Calculations on cubic CsF₆KSi in F4̄3m, cubic with DFT-r2SCAN yield a calculated bandgap of 8.05 eV.
With MS-PBEl, we obtain for a Ta_Ti center in monoclinic O₈Si₂TiZr in Cm, monoclinic (1 in 4) (remark: doubtful: it includes the strain energy of another functional's geometry) a substitution energy E_sub of 1.67 eV.
With DFT-HSE06, we obtain for tetragonal InRu₃Sc₄ in P4/mmm, tetragonal an average DOS within approximately ±0.4 eV of the Fermi level of 0.413 states/eV per atom.
With MACE-MPA-0 (machine-learned potential), we obtain for trigonal BiGeNaTe₃ in P3m1, trigonal (remark: without LO-TO splitting) a highest Γ-point phonon frequency of 160 cm^-1.
With DFT-r2SCAN, we obtain for hexagonal InNi₂Y(101̄0) surface in P6₃/mmc, hexagonal (11.3 Å film) a work function Φ of 3.47 eV.
With vdW-DF3-opt2, we obtain for hexagonal SnTi₃₅ in P6/mmm, hexagonal an average DOS within approximately ±0.4 eV of the Fermi level of 1.195 states/eV per atom.
With DFT-r2SCAN, we obtain for a Hᵢ× center in triclinic Ga₉SrZn₃ in P1̄, triclinic (26-atom cell) a largest host-atom relaxation distance of 0.257 Å.
Calculations on the (001) surface of Ca3VN3 in Cmcm (7.5 Å film) with r²SCAN+D3(BJ) yield a specific surface energy of 1.19 J/m^2.